Relaxed structures from a DFT study of Ti on Mg's site in MgZnSe2 (P-4m2)

They can include metastable forms and reference structures, such as a clean host or a free molecule. Learned potentials proposed many of the starting structures, and made any amorphous part.

A periodic cell (Mg11Se24TiZn12, charge +2), relaxed in r2SCAN+rVV10 with forces of up to 0.19 eV/Å left:
48
Lattice="-4.0806 -8.1612 -5.8158 4.0806 -8.1612 5.8158 -8.1612 4.0806 5.8158" pbc="T T T"
Zn -6.231 -6.147 -2.854
Se -2.067 -12.207 -1.525
Se -6.109 -8.176 -1.531
Se -2.049 -8.172 -1.51
Se -6.152 -4.097 -1.548
Se -2.081 -4.116 -1.54
Mg -4.114 -12.203 0
Mg -4.089 -8.176 0.033
Mg -8.145 -4.091 0.036
Mg -4.124 -4.12 -0.001
Ti -0.005 -0.004 0.002
Se -0.015 -14.38 1.474
Se -8.137 -6.142 1.513
Se -4.074 -6.134 1.533
Se 0.022 -6.113 1.54
Se -4.097 -2.054 1.488
Se -8.148 -2.027 1.498
Se -0.003 -1.955 1.456
Se -4.091 -10.211 1.571
Se 0.003 -10.209 1.554
Zn -2.042 -10.194 2.929
Zn -6.135 -10.082 2.881
Zn -10.098 -6.092 2.931
Zn -6.099 -6.107 2.912
Zn -2.038 -6.118 2.895
Zn -10.092 -2.08 2.943
Zn -6.118 -2.061 2.895
Zn -2.147 -2.029 2.929
Se -2.023 -4.065 4.246
Se -6.234 -12.242 4.349
Se 2.148 -8.155 4.335
Se -6.106 -8.135 4.317
Se -1.985 -8.148 4.277
Se -6.127 -4.076 4.28
Se -6.117 -0.024 4.289
Mg -8.164 -8.125 5.782
Mg -4.031 -8.147 5.793
Mg -8.142 -4.084 5.824
Mg -4.07 -4.069 5.764
Mg -8.175 -0.044 5.762
Mg -4.075 -0.013 5.806
Mg -0.011 -8.146 5.858
Se -4.073 -6.098 7.32
Se -0.034 -6.085 7.343
Se -4.063 -2.054 7.334
Zn -6.093 -6.227 8.659
Zn -2.073 -6.223 8.686
Zn -6.087 -1.922 8.659

A periodic cell (Mg11Se24TiZn12, atomic moments summing to 1.6 μB), relaxed in r2SCAN+rVV10 with forces of up to 0.15 eV/Å left:
48
Lattice="-4.0806 -8.1612 -5.8158 4.0806 -8.1612 5.8158 -8.1612 4.0806 5.8158" pbc="T T T"
Zn -6.132 -6.116 -2.897
Se -2.039 -12.246 -1.527
Se -6.124 -8.161 -1.523
Se -2.036 -8.161 -1.522
Se -6.126 -4.075 -1.526
Se -2.048 -4.076 -1.524
Mg -4.08 -8.16 -0.003
Ti -12.234 -4.084 0.001
Mg -8.161 -4.08 0.002
Mg -4.088 -4.082 0.001
Se -4.072 -10.202 1.518
Se -0.003 -10.201 1.523
Se -8.161 -6.122 1.526
Se -4.079 -6.122 1.525
Se -0.004 -6.12 1.52
Se -8.162 -2.038 1.524
Se -4.083 -2.041 1.524
Se -0.001 -14.253 1.552
Se -0.002 -2.07 1.553
Zn -6.116 -10.192 2.884
Zn -2.039 -10.202 2.904
Zn -10.191 -6.124 2.921
Zn -6.119 -6.122 2.905
Zn -2.039 -6.12 2.903
Zn -10.191 -2.036 2.92
Zn -6.122 -2.043 2.903
Zn -2.054 -2.044 2.92
Se -6.094 -12.244 4.251
Se -6.117 -8.163 4.282
Se -2.035 -8.161 4.28
Se 2.02 -8.161 4.258
Se -6.121 -4.082 4.284
Se -2.04 -4.085 4.29
Se -6.123 -0.002 4.281
Mg -8.156 -8.155 5.809
Mg -4.074 -8.167 5.805
Mg -0.002 -8.165 5.811
Mg -8.157 -4.081 5.814
Mg -4.082 -4.081 5.81
Mg 0.002 -4.081 5.811
Mg -8.163 -0.005 5.807
Mg -4.086 0.005 5.81
Se -4.081 -6.127 7.327
Se 0.006 -6.122 7.331
Se -4.081 -2.037 7.329
Zn -6.121 -6.13 8.706
Zn -2.035 -6.136 8.698
Zn -6.124 -2.029 8.705

A periodic cell (Mg11Se24TiZn12, charge -2, atomic moments summing to 1.6 μB), relaxed in r2SCAN+rVV10 with forces of up to 0.18 eV/Å left:
48
Lattice="-4.0806 -8.1612 -5.8158 4.0806 -8.1612 5.8158 -8.1612 4.0806 5.8158" pbc="T T T"
Zn -6.107 -6.114 -2.88
Se -2.171 -12.1 -1.562
Se -6.086 -4.042 -1.554
Se -6.103 -8.164 -1.532
Se -2.028 -8.17 -1.514
Se -1.99 -4.092 -1.544
Mg -4.046 -4.07 -0.05
Mg -4.123 -12.14 0.046
Mg -4.068 -8.241 0.042
Mg -8.097 -4.097 -0.011
Mg 0.02 -4.078 0.046
Mg 0.001 -8.101 0.058
Se -0.011 -10.275 1.404
Se -0.024 -1.879 1.393
Se -8.156 -6.135 1.501
Se -4.086 -6.106 1.467
Se 0.054 -6.085 1.547
Se -4.098 -2.056 1.522
Se -8.152 -2.049 1.503
Se 0.031 -14.188 1.634
Se -4.174 -10.187 1.611
Zn -2.062 -10.188 2.757
Zn -10.259 -6.052 2.82
Zn -1.986 -6.106 2.794
Zn -6.108 -6.098 2.863
Zn -6.122 -2.075 2.919
Zn -2.002 -2.027 2.862
Zn -10.165 -2.063 2.954
Zn -6.98 -10.26 3.635
Se 1.875 -8.354 4.211
Se -2.044 -8.158 4.22
Se -2.038 -4.077 4.236
Se -5.983 -12.412 4.26
Se -6.067 -8.06 4.291
Se -6.145 -4.099 4.277
Se -6.119 -0.03 4.261
Ti -8.197 -11.936 5.585
Mg -8.209 -8.297 5.656
Mg -4.045 -8.178 5.767
Mg -0.056 -8.194 5.785
Mg -4.07 -4.08 5.768
Mg -4.074 -0.03 5.796
Se -4.122 -2.063 7.214
Se -4.05 -6.142 7.289
Se 0.053 -6.136 7.278
Zn -6.156 -6.223 8.591
Zn -1.996 -6.205 8.646
Zn -5.311 -2.072 9.509

A periodic cell (Mg11Se24TiZn12, charge -4, atomic moments summing to 1.5 μB), relaxed in r2SCAN+rVV10 with forces of up to 0.22 eV/Å left:
48
Lattice="-4.0806 -8.1612 -5.8158 4.0806 -8.1612 5.8158 -8.1612 4.0806 5.8158" pbc="T T T"
Zn -6.082 -6.116 -2.871
Se -2.191 -11.921 -1.628
Se -6.103 -8.172 -1.502
Se -1.993 -8.156 -1.492
Se -1.964 -4.109 -1.523
Se -6.097 -4.019 -1.544
Mg -8.17 -4.081 -0.074
Mg -4.033 -4.04 -0.063
Mg -4.056 -12.151 0.029
Mg -4.043 -8.248 0.036
Mg 0.036 -8.136 0.067
Mg 0.035 -4.061 0.06
Se -0.052 -10.361 1.315
Se -0.068 -1.821 1.325
Se -4.073 -6.092 1.448
Se -8.135 -6.095 1.469
Se 0.039 -6.1 1.54
Se -8.129 -2.049 1.48
Se -4.065 -2.018 1.502
Se -4.187 -10.192 1.605
Se 0.082 -14.167 1.742
Zn -2.052 -10.196 2.723
Zn -10.3 -5.938 2.727
Zn -1.987 -6.119 2.812
Zn -6.094 -6.079 2.867
Zn -6.096 -2.063 2.898
Zn -1.96 -2.025 2.867
Zn -10.11 -2.06 2.999
Zn -7.2 -10.247 3.729
Se 1.959 -8.576 4.09
Zn 2.55 -6.134 4.097
Se -1.968 -8.181 4.213
Se -6.094 -12.44 4.281
Se -6.08 -8.035 4.265
Se -6.104 -4.077 4.279
Se -2.027 -4.084 4.255
Se -6.1 -0.055 4.284
Ti -8.294 -11.796 5.625
Mg -8.262 -8.438 5.616
Mg -4.026 -8.192 5.696
Mg 0.149 -8.149 5.706
Mg -4.042 -4.054 5.829
Mg -4.07 -0.065 5.852
Se -3.983 -6.192 7.237
Se 0.087 -6.14 7.274
Se -4.239 -2.063 7.29
Zn -6.146 -6.361 8.451
Zn -1.949 -6.203 8.672

A periodic cell (Mg11Se24TiZn12, charge -4, atomic moments summing to 2.5 μB), relaxed in r2SCAN+rVV10 with forces of up to 0.14 eV/Å left:
48
Lattice="-4.0806 -8.1612 -5.8158 4.0806 -8.1612 5.8158 -8.1612 4.0806 5.8158" pbc="T T T"
Zn -2.111 -10.107 -2.999
Zn -6.13 -6.065 -2.823
Zn -2.002 -6.134 -2.823
Se -2.174 -12.08 -1.573
Se -6.115 -8.172 -1.527
Se -2.009 -8.169 -1.481
Se -1.991 -4.069 -1.508
Se -6.157 -3.98 -1.47
Mg -4.108 -12.171 0.04
Mg -4.08 -8.24 0.022
Mg -8.269 -4.07 -0.011
Mg -4.064 -4.035 -0.048
Mg 0.02 -8.138 0.07
Mg 0.021 -4.027 0.072
Se 0.045 -1.803 1.348
Se -0.077 -10.338 1.361
Se -4.072 -6.098 1.445
Se -8.159 -6.116 1.494
Se 0.048 -6.095 1.524
Se -8.165 -2.034 1.514
Se -4.059 -2.044 1.543
Se -4.204 -10.192 1.58
Se 0.027 -14.168 1.754
Zn -2.1 -10.217 2.756
Zn -6.099 -6.062 2.841
Zn -1.979 -6.123 2.809
Zn -1.899 -2.05 2.846
Zn -6.11 -2.043 2.889
Zn -6.975 -10.25 3.652
Se -6.002 -12.465 4.131
Se -2.025 -8.18 4.206
Se 1.976 -8.427 4.259
Se -6.064 -8.013 4.264
Se -6.133 -4.072 4.27
Se -2.04 -4.121 4.259
Se -6.124 -0.028 4.272
Ti -8.072 -11.81 5.624
Mg -8.208 -8.438 5.637
Mg -4.046 -8.189 5.741
Mg 0.009 -8.219 5.751
Mg -4.067 -4.088 5.787
Mg -4.075 -0.029 5.803
Se 0.093 -6.17 7.236
Se -4.157 -2.061 7.224
Se -4.105 -6.17 7.261
Zn -1.997 -6.254 8.554
Zn -6.221 -6.223 8.568
Zn -5.321 -2.102 9.594

A periodic cell (Mg11Se24TiZn12, charge -3, atomic moments summing to 2.1 μB), relaxed in r2SCAN+rVV10 with forces of up to 0.14 eV/Å left:
48
Lattice="-4.0806 -8.1612 -5.8158 4.0806 -8.1612 5.8158 -8.1612 4.0806 5.8158" pbc="T T T"
Zn -2.142 -10.108 -3.022
Zn -6.103 -6.113 -2.848
Zn -1.976 -6.128 -2.816
Se -2.192 -12.08 -1.596
Se -6.114 -8.171 -1.507
Se -2.025 -8.172 -1.501
Se -1.98 -4.068 -1.528
Se -6.109 -4.021 -1.528
Mg -4.045 -4.061 -0.055
Mg -4.108 -12.152 0.041
Mg -4.067 -8.246 0.043
Mg -8.155 -4.091 -0.03
Mg 0.005 -8.128 0.059
Mg 0.024 -4.046 0.052
Se -0.058 -10.328 1.346
Se -0.043 -1.832 1.357
Se -8.165 -6.121 1.503
Se -4.08 -6.104 1.462
Se 0.046 -6.091 1.523
Se -8.15 -2.049 1.504
Se -4.078 -2.049 1.523
Se -4.196 -10.197 1.606
Se 0.048 -14.142 1.734
Zn -2.074 -10.204 2.738
Zn -1.979 -6.114 2.804
Zn -6.108 -6.089 2.857
Zn -6.111 -2.067 2.909
Zn -1.965 -2.023 2.865
Zn -6.999 -10.257 3.7
Se 1.931 -8.412 4.172
Se -2.013 -8.176 4.212
Se -2.039 -4.085 4.243
Se -6.046 -12.459 4.273
Se -6.058 -8.034 4.291
Se -6.133 -4.089 4.277
Se -6.115 -0.038 4.264
Ti -8.215 -11.797 5.635
Mg -8.23 -8.401 5.621
Mg -4.027 -8.182 5.75
Mg 0.028 -8.199 5.747
Mg -4.065 -4.084 5.789
Mg -4.088 -0.033 5.819
Se -4.114 -2.066 7.239
Se -4.042 -6.161 7.274
Se 0.1 -6.151 7.258
Zn -6.187 -6.244 8.53
Zn -1.969 -6.205 8.623
Zn -5.35 -2.08 9.527

A periodic cell (Mg11Se24TiZn12, charge -1, atomic moments summing to 2.1 μB), relaxed in r2SCAN+rVV10 with forces of up to 0.14 eV/Å left:
48
Lattice="-4.0806 -8.1612 -5.8158 4.0806 -8.1612 5.8158 -8.1612 4.0806 5.8158" pbc="T T T"
Zn -2.048 -10.215 -2.873
Zn -6.089 -6.112 -2.875
Zn -2.031 -6.091 -2.86
Se -2.035 -12.283 -1.534
Se -6.118 -8.166 -1.506
Se -2.032 -8.156 -1.515
Se -6.13 -4.063 -1.502
Se -2.047 -4.035 -1.511
Mg -4.058 -12.258 -0.001
Mg -4.067 -8.166 0
Mg 0 -8.159 -0.001
Mg -8.191 -4.076 0.005
Mg -4.082 -4.072 0.008
Mg -0.004 -4.042 -0.005
Se -4.068 -10.211 1.515
Se -0.019 -10.211 1.495
Se -8.173 -6.119 1.526
Se -4.085 -6.123 1.523
Se -0.026 -6.104 1.492
Se -8.165 -2.037 1.53
Se -4.075 -2.037 1.539
Se 0.008 -2.034 1.548
Se 0.021 -14.254 1.568
Zn -6.12 -10.225 2.88
Zn -2.033 -10.205 2.901
Zn -6.129 -6.127 2.901
Zn -2.041 -6.122 2.902
Zn -2.022 -2.051 2.924
Zn -6.123 -2.039 2.907
Se 1.999 -8.166 4.222
Se -6.126 -12.25 4.271
Se -6.122 -8.174 4.276
Se -2.032 -8.164 4.285
Se -6.121 -4.085 4.29
Se -2.027 -4.096 4.3
Se -6.125 0.008 4.284
Mg -8.164 -8.183 5.806
Mg -4.08 -8.178 5.797
Mg 0.015 -8.168 5.81
Ti 4.031 -8.137 5.808
Mg -4.075 -4.091 5.806
Mg -4.09 0.009 5.812
Se -4.071 -6.136 7.309
Se 0.044 -6.133 7.339
Se -4.082 -2.043 7.308
Zn -6.124 -6.121 8.674
Zn -2.018 -6.116 8.687
Zn -6.135 -2.051 8.675

A periodic cell (Mg11Se24TiZn12, charge +1, atomic moments summing to 0.9 μB), relaxed in r2SCAN+rVV10 with forces of up to 0.18 eV/Å left:
48
Lattice="-4.0806 -8.1612 -5.8158 4.0806 -8.1612 5.8158 -8.1612 4.0806 5.8158" pbc="T T T"
Zn -6.182 -6.139 -2.88
Se -2.048 -12.226 -1.517
Se -6.121 -8.172 -1.526
Se -2.037 -8.164 -1.509
Se -6.151 -4.092 -1.539
Se -2.066 -4.099 -1.526
Mg -4.098 -12.221 0
Mg -4.086 -8.166 0.014
Mg -8.171 -4.084 0.013
Mg -4.115 -4.102 -0.001
Se -0.009 -14.334 1.531
Se -4.083 -10.204 1.544
Se 0.005 -10.215 1.538
Se -8.151 -6.126 1.519
Se -4.078 -6.127 1.531
Se 0.017 -6.107 1.532
Se -8.161 -2.034 1.511
Se -4.091 -2.045 1.502
Se 0.004 -1.995 1.526
Zn -2.04 -10.203 2.911
Zn -6.127 -10.138 2.884
Zn -10.139 -6.106 2.933
Zn -6.11 -6.115 2.911
Zn -2.035 -6.117 2.896
Zn -10.152 -2.059 2.93
Zn -6.122 -2.052 2.896
Zn -2.098 -2.035 2.914
Se -6.18 -12.242 4.274
Se -6.11 -8.151 4.301
Se -1.997 -8.157 4.273
Se 2.101 -8.161 4.275
Se -6.123 -4.077 4.282
Se -2.031 -4.071 4.265
Se -6.127 -0.012 4.284
Mg -8.155 -8.155 5.802
Mg -4.044 -8.16 5.794
Mg 0.01 -8.155 5.828
Mg -8.145 -4.082 5.827
Mg -4.074 -4.073 5.788
Mg -8.171 -0.009 5.79
Mg -4.086 0 5.808
Ti -8.159 4.078 5.815
Se -4.081 -6.117 7.319
Se -0.017 -6.107 7.335
Se -4.073 -2.04 7.33
Zn -6.106 -6.182 8.69
Zn -2.061 -6.179 8.692
Zn -6.1 -1.977 8.693

A periodic cell (Mg23Se48TiZn24, charge +2), relaxed in r2SCAN+rVV10:
96
Lattice="0 8.1612 11.6317 8.1612 -12.2419 0 8.1612 12.2419 0" pbc="T T T"
Mg 8.156 -4.09 0.005
Mg 4.106 0.004 0.035
Mg 8.16 0.008 0.004
Mg 12.214 0.008 0.035
Ti 16.316 0.001 0.002
Mg 4.103 4.103 0.001
Mg 8.159 4.1 0.008
Mg 12.217 4.104 -0.001
Se 8.157 -10.317 1.477
Se 8.16 -6.151 1.524
Se 4.1 -2.046 1.51
Se 8.161 -2.042 1.517
Se 12.22 -2.044 1.508
Se 4.101 2.052 1.515
Se 8.159 2.056 1.526
Se 12.22 2.055 1.516
Se 4.082 6.126 1.53
Se 12.24 6.125 1.532
Se 8.159 6.159 1.529
Se 8.157 10.315 1.468
Zn 6.119 -6.118 2.894
Zn 10.203 -6.118 2.892
Zn 6.146 -2.035 2.916
Zn 10.176 -2.035 2.916
Zn 6.143 2.049 2.928
Zn 10.175 2.051 2.927
Zn 6.117 6.122 2.902
Zn 10.202 6.123 2.9
Zn 6.006 10.217 2.946
Zn 10.311 10.22 2.945
Zn 2.154 2.02 2.954
Zn 14.164 2.023 2.96
Se 6.114 -4.084 4.279
Se 10.207 -4.085 4.278
Se 2.034 -0.004 4.305
Se 6.113 -0.001 4.29
Se 10.207 0 4.29
Se 14.282 -0.006 4.306
Se 2.026 4.068 4.263
Se 6.113 4.097 4.292
Se 10.202 4.098 4.291
Se 14.29 4.07 4.268
Se 6.131 8.181 4.273
Se 10.184 8.184 4.268
Mg 8.16 -4.073 5.78
Mg 4.1 0.002 5.839
Mg 8.16 0.026 5.799
Mg 12.216 -0.001 5.841
Mg 4.071 4.083 5.813
Mg 8.157 4.09 5.817
Mg 12.241 4.083 5.814
Mg 4.075 8.168 5.807
Mg 8.158 8.173 5.824
Mg 12.241 8.172 5.799
Mg 8.157 12.241 5.849
Mg 8.16 16.3 5.802
Se 8.162 -6.112 7.323
Se 8.164 -2.042 7.331
Se 4.076 2.049 7.343
Se 8.159 2.043 7.337
Se 12.241 2.048 7.343
Se 8.159 6.131 7.342
Se 8.159 14.292 7.345
Se 4.064 6.136 7.357
Se 12.251 6.143 7.351
Se 4.072 10.185 7.372
Se 8.162 10.201 7.356
Se 12.251 10.187 7.368
Zn 6.14 -1.919 8.674
Zn 10.187 -1.917 8.681
Zn 6.123 2.067 8.705
Zn 10.195 2.07 8.707
Zn 2.023 6.015 8.678
Zn 14.295 6.009 8.664
Zn 6.127 6.119 8.728
Zn 10.192 6.122 8.73
Zn 6.13 10.206 8.746
Zn 10.195 10.208 8.744
Zn 6.116 14.263 8.711
Zn 10.202 14.265 8.712
Se 6.108 0.024 10.117
Se 10.212 0.027 10.12
Se 2.048 4.068 10.118
Se 6.126 4.083 10.102
Se 10.188 4.086 10.102
Se 14.263 4.069 10.112
Se 6.102 8.159 10.11
Se 10.219 8.162 10.109
Se 6.127 12.247 10.107
Se 10.192 12.249 10.107
Se 1.918 8.166 10.169
Se 14.399 8.163 10.16
Mg 8.158 0.021 11.596
Mg 4.102 4.064 11.628
Mg 12.211 4.067 11.627
Mg 8.154 16.302 11.588

A periodic cell (Mg23Se48TiZn24, atomic moments summing to 1.6 μB), relaxed in r2SCAN+rVV10 with forces of up to 0.11 eV/Å left:
96
Lattice="0 8.1612 11.6317 8.1612 -12.2419 0 8.1612 12.2419 0" pbc="T T T"
Mg 8.162 -8.165 0.001
Mg 4.076 -4.078 -0.001
Mg 8.16 -4.078 0
Mg 12.244 -4.079 0
Ti 16.319 0.001 0.003
Mg 8.161 8.165 0.001
Se 8.166 -10.204 1.539
Se 8.162 -6.121 1.523
Se 4.072 -2.037 1.526
Se 8.161 -2.038 1.527
Se 12.25 -2.038 1.527
Se 4.073 2.038 1.525
Se 8.161 2.04 1.524
Se 12.25 2.039 1.526
Se 4.081 6.12 1.524
Se 8.162 6.119 1.522
Se 12.242 6.121 1.523
Se 8.162 10.203 1.539
Zn 6.121 -6.121 2.904
Zn 10.202 -6.12 2.905
Zn 6.117 -2.04 2.903
Zn 10.205 -2.04 2.903
Zn 2.043 2.045 2.922
Zn 6.118 2.038 2.9
Zn 10.204 2.038 2.9
Zn 14.283 2.044 2.917
Zn 6.122 6.119 2.903
Zn 10.202 6.119 2.903
Zn 6.12 10.196 2.922
Zn 10.203 10.195 2.921
Se 6.121 -4.08 4.285
Se 10.201 -4.079 4.286
Se 2.039 -0.001 4.291
Se 6.119 0 4.285
Se 10.202 0 4.286
Se 14.283 0.001 4.289
Se 2.045 4.088 4.296
Se 6.125 4.077 4.283
Se 10.2 4.077 4.283
Se 14.278 4.085 4.293
Se 6.117 8.152 4.294
Se 10.205 8.153 4.295
Mg 8.16 -8.162 5.814
Mg 8.16 -4.081 5.812
Mg 4.08 0.003 5.815
Mg 8.16 0.004 5.812
Mg 12.242 0.005 5.813
Mg 4.088 4.079 5.814
Mg 8.161 4.083 5.815
Mg 12.236 4.081 5.815
Mg 4.077 8.159 5.817
Mg 8.16 8.16 5.816
Mg 12.245 8.16 5.817
Mg 8.16 12.241 5.818
Se 8.164 -6.121 7.339
Se 8.164 -2.038 7.335
Se 4.082 2.04 7.344
Se 8.161 2.042 7.344
Se 12.242 2.042 7.343
Se 4.086 6.116 7.339
Se 8.162 6.121 7.346
Se 12.238 6.119 7.34
Se 4.086 10.206 7.334
Se 8.162 10.2 7.344
Se 12.239 10.204 7.337
Se 8.162 14.283 7.342
Zn 6.121 -2.039 8.709
Zn 10.207 -2.038 8.709
Zn 6.121 2.038 8.726
Zn 10.202 2.038 8.725
Zn 2.045 6.122 8.713
Zn 6.121 6.12 8.726
Zn 10.202 6.121 8.725
Zn 14.282 6.121 8.712
Zn 6.121 10.2 8.723
Zn 10.203 10.2 8.723
Zn 6.122 14.284 8.724
Zn 10.202 14.283 8.725
Se 6.125 -0.007 10.103
Se 10.2 -0.006 10.103
Se 2.037 4.086 10.103
Se 6.119 4.08 10.107
Se 10.203 4.08 10.106
Se 14.285 4.087 10.103
Se 2.035 8.164 10.094
Se 6.121 8.161 10.105
Se 10.204 8.161 10.107
Se 14.286 8.163 10.094
Se 6.12 12.241 10.103
Se 10.205 12.241 10.103
Mg 4.075 8.162 11.627
Mg 8.161 8.162 11.63
Mg 12.247 8.161 11.63
Mg 4.079 12.24 11.63
Mg 8.162 12.24 11.628
Mg 12.245 12.24 11.63

A periodic cell (Mg23Se48TiZn24, charge +1, atomic moments summing to 0.9 μB), relaxed in r2SCAN+rVV10:
96
Lattice="0 8.1612 11.6317 8.1612 -12.2419 0 8.1612 12.2419 0" pbc="T T T"
Mg 8.157 -4.093 0.004
Mg 4.075 0.001 0.01
Mg 12.243 0.001 0.009
Ti 16.316 -0.002 0.005
Mg 4.09 4.09 -0.001
Mg 8.16 4.097 0.004
Mg 12.23 4.092 -0.001
Se 8.161 -10.273 1.533
Se 8.161 -6.15 1.524
Se 4.083 -2.041 1.516
Se 8.16 -2.045 1.518
Se 12.238 -2.041 1.515
Se 4.083 2.042 1.517
Se 8.16 2.049 1.521
Se 12.237 2.043 1.515
Se 4.08 6.122 1.527
Se 12.241 6.123 1.528
Se 8.16 6.152 1.526
Se 8.161 10.269 1.531
Zn 6.119 -6.122 2.9
Zn 10.203 -6.122 2.9
Zn 6.13 -2.039 2.906
Zn 10.192 -2.038 2.904
Zn 2.096 2.03 2.939
Zn 6.128 2.041 2.908
Zn 10.193 2.042 2.908
Zn 14.225 2.03 2.937
Zn 6.119 6.12 2.903
Zn 10.202 6.121 2.904
Zn 6.065 10.209 2.937
Zn 10.257 10.212 2.938
Se 6.116 -4.083 4.279
Se 10.205 -4.082 4.279
Se 2.04 -0.002 4.309
Se 6.113 -0.001 4.285
Se 10.205 0 4.284
Se 14.277 -0.002 4.307
Se 2.034 4.075 4.28
Se 6.115 4.085 4.285
Se 10.201 4.085 4.286
Se 14.283 4.074 4.279
Se 6.126 8.167 4.284
Se 10.193 8.17 4.283
Mg 8.16 -4.077 5.791
Mg 4.094 0.002 5.833
Mg 8.159 0.019 5.799
Mg 12.224 0.001 5.83
Mg 4.077 4.081 5.816
Mg 8.157 4.084 5.813
Mg 12.238 4.08 5.814
Mg 4.076 8.164 5.809
Mg 8.159 8.165 5.823
Mg 12.243 8.166 5.808
Mg 8.157 12.24 5.837
Mg 8.157 16.306 5.806
Se 8.16 -6.12 7.32
Se 8.163 -2.036 7.322
Se 4.079 2.045 7.348
Se 8.16 2.041 7.34
Se 12.242 2.044 7.346
Se 4.073 6.129 7.348
Se 8.16 6.123 7.344
Se 12.245 6.13 7.345
Se 8.161 14.287 7.346
Se 4.077 10.193 7.354
Se 8.161 10.199 7.352
Se 12.248 10.193 7.356
Zn 6.137 -1.979 8.692
Zn 10.19 -1.982 8.693
Zn 6.124 2.05 8.719
Zn 10.197 2.051 8.716
Zn 2.026 6.071 8.692
Zn 6.122 6.118 8.726
Zn 10.197 6.118 8.727
Zn 14.29 6.068 8.688
Zn 6.123 10.203 8.735
Zn 10.2 10.204 8.734
Zn 6.12 14.275 8.72
Zn 10.201 14.276 8.721
Se 6.118 0.006 10.115
Se 10.205 0.006 10.112
Se 2.04 4.08 10.111
Se 6.121 4.08 10.106
Se 10.194 4.08 10.105
Se 14.275 4.08 10.111
Se 1.962 8.163 10.106
Se 6.101 8.159 10.109
Se 10.218 8.16 10.108
Se 14.355 8.164 10.099
Se 6.124 12.245 10.107
Se 10.197 12.245 10.106
Mg 8.162 -0.007 11.617
Mg 4.087 4.073 11.629
Mg 12.226 4.072 11.629
Mg 8.159 8.164 11.63
Mg 8.157 16.328 11.614

A periodic cell (Mg11Se24TiZn12, charge +2), relaxed in HSE06:
48
Lattice="-4.0806 -8.1612 -5.8158 4.0806 -8.1612 5.8158 -8.1612 4.0806 5.8158" pbc="T T T"
Zn -6.229 -6.152 -2.859
Se -2.067 -12.206 -1.52
Se -6.104 -8.176 -1.523
Se -2.048 -8.168 -1.499
Se -6.153 -4.102 -1.543
Se -2.08 -4.122 -1.534
Mg -4.113 -12.203 0.001
Mg -4.086 -8.176 0.036
Mg -8.15 -4.09 0.036
Mg -4.122 -4.12 -0.003
Ti -0.006 -0.002 -0.001
Se -0.014 -14.398 1.45
Se 0.003 -1.934 1.438
Se 0.005 -10.213 1.544
Se -8.137 -6.14 1.506
Se -4.072 -6.133 1.526
Se 0.023 -6.109 1.532
Se -4.1 -2.054 1.481
Se -8.149 -2.026 1.491
Se -4.09 -10.212 1.567
Zn -2.039 -10.194 2.93
Zn -6.139 -10.081 2.88
Zn -10.094 -6.086 2.936
Zn -6.098 -6.107 2.91
Zn -2.037 -6.118 2.896
Zn -10.097 -2.085 2.938
Zn -6.12 -2.062 2.897
Zn -2.147 -2.025 2.924
Se -6.107 -8.134 4.323
Se -1.982 -8.148 4.287
Se -6.128 -4.078 4.287
Se -2.022 -4.061 4.252
Se -6.116 -0.024 4.297
Se -6.252 -12.241 4.366
Se 2.167 -8.16 4.354
Mg -8.165 -8.13 5.78
Mg -4.033 -8.146 5.792
Mg -8.141 -4.083 5.827
Mg -4.072 -4.07 5.764
Mg -8.174 -0.037 5.76
Mg -4.073 -0.014 5.807
Mg -0.004 -8.145 5.861
Se -4.077 -6.097 7.312
Se -0.038 -6.084 7.341
Se -4.066 -2.056 7.328
Zn -6.094 -6.233 8.661
Zn -2.08 -6.223 8.689
Zn -6.088 -1.926 8.665

A periodic cell (Mg11Se24TiZn12, charge +1, net moment 1 μB), relaxed in HSE06 with forces of up to 0.16 eV/Å left:
48
Lattice="-4.0806 -8.1612 -5.8158 4.0806 -8.1612 5.8158 -8.1612 4.0806 5.8158" pbc="T T T"
Zn -6.174 -6.137 -2.887
Se -2.043 -12.228 -1.517
Se -6.121 -8.168 -1.521
Se -2.036 -8.163 -1.504
Se -6.151 -4.093 -1.529
Se -2.059 -4.097 -1.522
Mg -4.093 -12.224 -0.002
Mg -4.083 -8.166 0.012
Ti -12.238 -4.083 0.002
Mg -8.18 -4.084 0.01
Mg -4.108 -4.099 -0.003
Se -0.005 -14.358 1.509
Se -4.084 -10.205 1.536
Se 0.007 -10.217 1.526
Se -8.155 -6.125 1.513
Se -4.077 -6.126 1.522
Se 0.017 -6.104 1.523
Se -8.162 -2.036 1.502
Se -4.09 -2.043 1.499
Se 0.003 -1.971 1.502
Zn -2.038 -10.203 2.912
Zn -6.129 -10.147 2.889
Zn -10.149 -6.104 2.928
Zn -6.112 -6.114 2.909
Zn -2.035 -6.117 2.898
Zn -10.154 -2.06 2.925
Zn -6.125 -2.05 2.899
Zn -2.091 -2.034 2.913
Se -6.205 -12.242 4.3
Se -6.116 -8.152 4.305
Se -2.003 -8.158 4.286
Se 2.129 -8.163 4.299
Se -6.124 -4.078 4.29
Se -2.034 -4.072 4.277
Se -6.127 -0.007 4.291
Mg -8.155 -8.165 5.805
Mg -4.053 -8.16 5.795
Mg 0.019 -8.157 5.821
Mg -8.145 -4.08 5.827
Mg -4.078 -4.075 5.792
Mg -8.168 0 5.793
Mg -4.087 0 5.808
Se -4.081 -6.118 7.314
Se -0.016 -6.112 7.328
Se -4.074 -2.04 7.325
Zn -6.105 -6.175 8.693
Zn -2.061 -6.169 8.697
Zn -6.1 -1.988 8.697
